DFT results

With r²SCAN with semicore states, we obtain for an In atom (bonded to 6 O at 2.04 to 2.25 Å) in a-InGaO (In:Ga = 2:1) (quenched, defect-free, sample ID 5) (remark: such values missed their lab check, which had only other elements; a learned potential made the glass) a ¹¹⁵In C_Q of 210 MHz.
With HSE06 on r²SCAN geometries, we obtain for an In atom (bonded to 6 O; 3.40 Å from the defect) at interstitial H (charge -1; as H on metal; nearest metals In at 1.9 Å, In at 2.0 Å, In at 2.8 Å, Zn at 3.0 Å and In at 3.2 Å) in amorphous In-Zn oxide (In:Zn = 5:1) (remark: such values missed their lab check, which had only other elements; a learned potential made the glass; usually not the lowest form at this charge; includes a lasting rearrangement of the glass; the sign means little, as η is near 1) a ¹¹⁵In C_Q of -209 MHz.
Calculations on an In atom (bonded to 6 O; to 7 O without the defect; 2.60 Å from the defect) at interstitial H (charge -1; as a hydroxyl; nearest metals In at 2.5 Å, In at 2.5 Å, In at 2.6 Å, In at 2.8 Å and In at 3.2 Å) in a-InGaO (In:Ga = 3:1) with HSE06 on r²SCAN geometries (remark: such values missed their lab check, which had only other elements; a learned potential made the glass; metals trap two of the electrons, and in HSE06 such forms are almost never as stable as charge +1; includes a lasting rearrangement of the glass) yield a ¹¹⁵In C_Q of 158 MHz.
With HSE06 on r²SCAN geometries, we obtain for an In atom (neighbours O at 2.01, 2.10, 2.11 and 2.21 Å; H at 1.75 Å; nearest metal In at 3.16 Å; 1.75 Å from the defect) at an O vacancy holding two H (charge 0; as two H on metals; the missing O was bonded to 3 In and 1 Ga; nearest metals In at 2.1 Å, Ga at 2.2 Å, In at 2.4 Å, In at 2.4 Å and Ga at 3.7 Å) in a-InGaZnO (In:Ga:Zn = 3:2:1) (remark: such values missed their lab check, which had only other elements; a learned potential made the glass) a ¹¹⁵In C_Q of -181 MHz and a quadrupolar asymmetry parameter ηQ of 0.07.
Calculations on an In atom (bonded to 5 O; 3.53 Å from the defect) at an O vacancy holding two H (charge +2; as one H on metal and a hydroxyl; the missing O was bonded to 4 In; nearest metals In at 2.1 Å, In at 2.1 Å, In at 2.4 Å, In at 2.6 Å and In at 3.5 Å) in In2O3 in the amorphous state with HSE06 on r²SCAN geometries (remark: such values missed their lab check, which had only other elements; a learned potential made the glass) yield a ¹¹⁵In C_Q of 254 MHz.
Calculations on an In atom (bonded to 5 O at 2.04 to 2.22 Å) in a-InZnO (In:Zn = 2:1) (quenched, defect-free, sample ID 6) with LAK on r²SCAN geometries (remark: such values missed their lab check, which had only other elements; a learned potential made the glass; the sign means little, as η is near 1) yield a ¹¹⁵In C_Q of -108 MHz.
Calculations on an In atom (bonded to 5 O at 2.04 to 2.21 Å) in a-InZnO (In:Zn = 1:3) (quenched, defect-free, sample ID 5) with LAK on r²SCAN geometries (remark: such values missed their lab check, which had only other elements; a learned potential made the glass; the sign means little, as η is near 1) yield a ¹¹⁵In C_Q of 292 MHz.
With r²SCAN, we obtain for an In atom (bonded to 5 O; 3.94 Å from the defect) at an O vacancy (charge 0; the missing O was bonded to 4 In; nearest metals In at 1.8 Å, In at 2.0 Å, In at 2.4 Å, In at 2.7 Å and In at 3.9 Å) in a-InGaZnO (In:Ga:Zn = 10:1:1) (remark: such values missed their lab check, which had only other elements; a learned potential made the glass) a ¹¹⁵In C_Q of -136 MHz and a quadrupolar asymmetry parameter ηQ of 0.63.
With r²SCAN, we obtain for an In atom (bonded to 6 O; to 5 O without the defect; 2.82 Å from the defect) at interstitial H (charge -1; as a hydroxyl; nearest metals Ga at 2.4 Å, Zn at 2.4 Å, Ga at 2.5 Å, Ga at 2.5 Å and In at 2.8 Å) in amorphous In-Ga-Zn oxide (In:Ga:Zn = 1:4:1) (remark: such values missed their lab check, which had only other elements; a learned potential made the glass; metals trap two of the electrons, and in HSE06 such forms are almost never as stable as charge +1) a ¹¹⁵In C_Q of -133 MHz and a quadrupolar asymmetry parameter ηQ of 0.75.
With r²SCAN, we obtain for an In atom (bonded to 6 O; 3.89 Å from the defect) at an O vacancy (charge 0; the missing O was bonded to 2 In and 2 Zn; nearest metals In at 1.7 Å, Zn at 2.1 Å, Zn at 2.4 Å, In at 2.6 Å and Zn at 3.2 Å) in a-InZnO (In:Zn = 1:2) (remark: such values missed their lab check, which had only other elements; a learned potential made the glass; it may ionize in a larger cell) a ¹¹⁵In C_Q of 148 MHz and a quadrupolar asymmetry parameter ηQ of 0.40.
With HSE06 on r²SCAN geometries, we obtain for an In atom (bonded to 6 O; 3.73 Å from the defect) at an O vacancy holding two H (charge 0; as two H on metals; the missing O was bonded to 1 In and 2 Ga; nearest metals Ga at 2.0 Å, Ga at 2.2 Å, In at 2.7 Å, In at 3.4 Å and In at 3.6 Å) in a-InGaZnO (In:Ga:Zn = 3:1:1) (remark: such values missed their lab check, which had only other elements; a learned potential made the glass) a ¹¹⁵In C_Q of -228 MHz.
Calculations on an In atom (neighbours O at 2.07, 2.13, 2.17, 2.18, 2.33 and 2.45 Å; nearest metal Ga at 3.00 Å; 3.94 Å from the defect) at interstitial H (charge +1; as a hydroxyl; nearest metals Ga at 2.3 Å, Ga at 2.6 Å, In at 2.7 Å, Zn at 3.2 Å and In at 3.2 Å) in a-InGaZnO (In:Ga:Zn = 4:1:1) with r²SCAN (remark: such values missed their lab check, which had only other elements; a learned potential made the glass; the sign means little, as η is near 1) yield a ¹¹⁵In C_Q of 237 MHz and a quadrupolar asymmetry parameter ηQ of 0.99.